Calculated properties

Compound & Case & Functional & Remark & E(s = 0.33 Å) − E(s = 0) [meV per 4-atom cell] & E(s = 0.74 Å) − E(s = 0) [meV per 4-atom cell] & E(s = 1.14 Å) − E(s = 0) [meV per 4-atom cell] & E(s = 1.47 Å) − E(s = 0) [meV per 4-atom cell] & E(s = 1.91 Å) − E(s = 0) [meV per 4-atom cell] & E(s = 2.25 Å) − E(s = 0) [meV per 4-atom cell] \\
\hline
SnS-type monolayer of SnSiS2 (Si and S above, Sn and S below) & homogeneous ferroelectric switching, lattice constants fixed, s the path length over all atoms & r²SCAN+rVV10 & not checked against measurements; the gap closes away from the polar form, so it's sensitive to the k-mesh & 196.6 & 335.4 & 256.1 & 258.5 & 271.9 & 497.1 \\